DFT results

TaNb2AsO10 (#6); HSE06; calculated minimum direct band gap 2.248 eV
Cs2Pb2ClBr5 (#42); PBE0@PBE; calculated minimum direct band gap 3.029 eV
In2AsP (#156), (0001) in-plane biaxial strain of +2%, no out-of-plane cell relaxation; B3PW91; calculated minimum direct band gap 0.807 eV
CuGaAsBr (#24), -2.25% uniaxial deformation along [100]; HSE06; calculated minimum direct band gap 1.114 eV